Computed values

heavily bismuth-doped 3C-SiC (F-43m, doping concentration 3.0×10²¹ cm⁻³, 6.25% C-site substitution) (neutral dopants on a regular lattice, r2SCAN cell of the dopant-free crystal, SOC off) was studied in HSE06 on r2SCAN geometries (remark: not checked against measurements; its carriers are neither clearly free nor bound; the valence band edge is ill-defined), where its calculated mean energy of the lowest impurity band in the gap (above the valence band edge) equals 0.20 eV, its calculated bottom of the lowest impurity band in the gap (above the valence band edge) equals -0.09 eV, its calculated top of the lowest impurity band in the gap (above the valence band edge) equals 0.90 eV, its filling of the lowest impurity band in the gap equals 100 %, its share on Bi of the lowest impurity band in the gap equals 33 % and its share on Bi's neighbors of the lowest impurity band in the gap equals 17 %.

Within LAK on r2SCAN geometries, F-43m 3C-SiC with 1.56% Bi occupancy of the C site (7.6×10²⁰ cm⁻³) (neutral dopants on a regular lattice, r2SCAN cell of the dopant-free crystal, SOC off) (remark: not checked against measurements; the valence band edge is ill-defined) is found to have a calculated mean energy of the lowest impurity band in the gap (above the valence band edge) of 0.10 eV, a calculated bottom of the lowest impurity band in the gap (above the valence band edge) of -0.15 eV, a calculated top of the lowest impurity band in the gap (above the valence band edge) of 0.61 eV, a filling of the lowest impurity band in the gap of 100 %, a share on Bi of the lowest impurity band in the gap of 29 % and a share on Bi's neighbors of the lowest impurity band in the gap of 16 %.

heavily bismuth-doped 3C-SiC (F-43m, doping concentration 1.5×10²¹ cm⁻³, 3.12% C-site substitution) (neutral dopants on a regular lattice, r2SCAN cell of the dopant-free crystal, SOC off) was studied in LAK on r2SCAN geometries (remark: not checked against measurements; the valence band edge is ill-defined), where its calculated mean energy of the lowest impurity band in the gap (above the valence band edge) equals 0.11 eV, its calculated bottom of the lowest impurity band in the gap (above the valence band edge) equals -0.08 eV, its calculated top of the lowest impurity band in the gap (above the valence band edge) equals 0.67 eV, its filling of the lowest impurity band in the gap equals 100 %, its share on Bi of the lowest impurity band in the gap equals 30 % and its share on Bi's neighbors of the lowest impurity band in the gap equals 17 %.